Simulation summary

At the RPBE level, a normal Si–Si bond in the vicinity of the Si₀.₅Ge₀.₅(001)/SiO₂ interface (Si₀.₅Ge₀.₅ at the in-plane lattice constant of Si) (1.6 Å into the Si0.5Ge0.5 from interface 1, total charge 0, reaction: Si-Si + H2 → Si-H + H-Si) (remark: one path at one site in one model; the reactants have a lower arrangement; not checked against measurements) shows a forward barrier of 1.46 eV and a reaction energy (final less initial state) of 0.12 eV.
At the r2SCAN level, vacant O site near the boundary between non-crystalline Al₂O₃ and non-crystalline InGa₃Zn₂O₈ (2.0 Å into the amorphous Al2O3 from interface 1, total charge +1, reaction: H in the O vacancy → the vacancy + H on a nearby anion) (remark: one path at one site in one model; not checked against measurements) shows a forward barrier of 2.42 eV.
According to r2SCAN, Ge dangling bond with two Ge and one O back bonds near the Ge(001)/Al₂O₃ interface (0.3 Å into the Ge from interface 2, the lower (001) face of Ge against Al2O3, total charge 0, reaction: Ge-H → bare Ge + H in a nearby bond) (remark: one path at one site in one model; not checked against measurements) has a forward barrier of 1.81 eV, a reverse barrier of 0.40 eV and a reaction energy (final less initial state) of 1.42 eV.
At the HISS level, non-defect Hf-O bond near the interface of a-In₃GaZn₂O₈ covered by a-HfO₂ (0.8 Å into the amorphous HfO2 from interface 1, total charge 0, reaction: Hf-O + H2 → Hf-H + H-O) (remark: one path at one site in one model; not checked against measurements) shows a forward barrier of 0.59 eV, a reverse barrier of 0.50 eV and a reaction energy (final less initial state) of 0.08 eV.
According to HISS, an N(Si)2(Ga) dangling-bond defect near the interfaces of Si₃N₄ with the polar faces of GaN (1.1 Å into the amorphous Si3N4 from interface 1, the Ga face, (0001), of GaN against Si3N4, total charge 0, reaction: N• + H2 → N-H + H) (remark: one path at one site in one model; the released atom ends up bonded, not free; an end point may not be fully relaxed; more than one step, with one saddle converged; not checked against measurements) has a forward barrier of 0.18 eV.
At the r2SCAN level, an As dangling bond (back-bonded to two Ga) near the Al₂O₃/As-terminated GaAs(001) interface (0.7 Å into the GaAs from interface 1, the upper As-terminated (001) face of GaAs against Al2O3, total charge 0, reaction: As-H → bare As + H in a nearby bond) (remark: one path at one site in one model; the bonds that change differ from those named; not checked against measurements) shows a forward barrier of 1.57 eV, a reverse barrier of 0.51 eV and a reaction energy (final less initial state) of 1.06 eV.
At the RPBE level, an O vacancy near the interface of SiO2 on 4H-SiC(11-20) (0.0 Å into the amorphous SiO2 from interface 1, total charge 0, reaction: Si-Si + H2 → Si-H + H-Si) (remark: one path at one site in one model; may include a change elsewhere in the stack; the reactants have a lower arrangement; not checked against measurements) shows a forward barrier of 1.72 eV and a reaction energy (final less initial state) of 0.06 eV.
According to HSE06+D3(BJ), an O vacancy near the interface of amorphous HfO2 on monolayer WS2 (6.1 Å into the amorphous HfO2 from interface 1, total charge +1, reaction: H in the O vacancy → the vacancy + H on a nearby anion) (remark: one path at one site in one model; not checked against measurements) has a forward barrier of 2.80 eV, a reverse barrier of 0.29 eV and a reaction energy (final less initial state) of 2.51 eV.
At the RPBE level, a Si dangling bond (backed by three Si, a centre of the Pb family) near the interface of SiO₂ on Si(001), model 4 (1.3 Å into the Si from interface 1, total charge 0, reaction: Si• + H2 → Si-H + H) (remark: one path at one site in one model; the released atom ends up bonded, not free; the same calculation in HSE06 missed its lab check) shows a forward barrier of 0.44 eV, a reverse barrier of 0.37 eV and a reaction energy (final less initial state) of 0.07 eV.
According to r2SCAN, an O vacancy near the interface between monoclinic HfO₂(001) and amorphous SiO₂, HfO₂ on top (0.8 Å into the monoclinic HfO2 from interface 2, total charge +1, reaction: H in the O vacancy → the vacancy + H on a nearby anion) (remark: one path at one site in one model; not checked against measurements) has a forward barrier of 2.38 eV, a reverse barrier of 0.30 eV and a reaction energy (final less initial state) of 2.08 eV.
At the r2SCAN+rVV10 level, a •Al≡N3 center near the Si₃N₄ interface with polar Al₀.₂₅Ga₀.₇₅N surfaces (0.7 Å into the Al0.25Ga0.75N from interface 1, the metal face, (0001), of Al0.25Ga0.75N against Si3N4, total charge 0, reaction: Al• + H2 → Al-H + H) (remark: one path at one site in one model; the H2 is bound to the site; the released atom ends up bonded, not free; not checked against measurements) shows a forward barrier of 0.51 eV, a reverse barrier of 1.22 eV and a reaction energy (final less initial state) of -0.71 eV.
At the HSE06 level, vacant O site near the boundary between non-crystalline Al₂O₃ and non-crystalline InGaZnO₄ (1.2 Å into the amorphous Al2O3 from interface 1, total charge +1, reaction: H in the O vacancy → the vacancy + H on a nearby anion) (remark: one path at one site in one model; the reactants have a lower arrangement; not checked against measurements) shows a forward barrier of 1.87 eV.